First-principles data

CaCdF4 (P4/mmm) | PET-OMAD-S+D3(BJ) (machine-learned potential) (remark: without LO-TO splitting) | ω_max(Γ): 393 1/cm
Ga2AlPAs2 (P3m1) | GFN1-xTB (tight binding) (remark: without LO-TO splitting) | ω_max(Γ): 392 1/cm
KNaAl2Te4 (I422), +1.5% uniaxial strain along [001] | DFT-r2SCAN (remark: without LO-TO splitting) | ω_max(Γ): 339 1/cm
NiRu (P4/mmm), on the lattice of NiCu | DFT (LDA) (remark: without LO-TO splitting) | ω_max(Γ): 332 1/cm